Computed values

compound & case & functional & remark & adsorption energy per HCl relative to the bare film (negative if favorable) [eV] \\
\hline
vacuum-separated Hf0.5Zr0.5O2 (112) slab containing 8 cation planes and constructed from the tetragonal structure (space group P42/nmc) & indexed on a 3.6 × 3.6 × 5.2 Å cell, Hf and Zr in alternate planes, with 3 HCl taken up on each face per 37 Å² cell & LDA on r2SCAN+rVV10 geometries & not checked against measurements; it may have no barrier to the lower form; rough, as the bare film leaves this phase; only metastable & -1.693 \\